Calculated properties

Q: What does PBE give for ordered Mo<sub>0.5</sub>W<sub>0.5</sub>AlN<sub>2</sub> (P3m1) (remark: doubtful: it includes the strain energy of another functional's geometry)?
A: The formation energy per atom is -0.67 eV/atom.